| Crystal | Space group | Case | Method | Remark | Result |
|---|---|---|---|---|---|
| zircon-type HfSiO₄ | - | As interstitial (Asᵢ), ground-state configuration along the migration path | DFT (PBEsol) | a rival form or path lies close; not checked against measurements | relaxation volume (charge -1, Fermi level at the valence band top) 16.3 Å³; relaxation volume (charge -1, Fermi level at the conduction band bottom) 12.6 Å³ |
| BN | F-43m | substitutional Si on the B site (Si_B), lowest-energy configuration for each charge state | DFT (r2SCAN) | not checked against measurements | relaxation volume (charge -1, Fermi level at the valence band top) 10.5 Å³; relaxation volume (charge -1, Fermi level at the conduction band bottom) 9.9 Å³; slope of the formation energy with tensile biaxial strain in the (001) plane (charge -1, Fermi level at the valence band top, minimum over orientations) -404 meV/%; slope of the formation energy with tensile biaxial strain in the (001) plane (charge -1, Fermi level at the valence band top, maximum over orientations) -398 meV/%; slope of the formation energy with tensile strain under uniaxial stress along [110] (charge -1, Fermi level at the valence band top, minimum over orientations) -273 meV/%; slope of the formation energy with tensile strain under uniaxial stress along [110] (charge -1, Fermi level at the valence band top, maximum over orientations) -128 meV/% |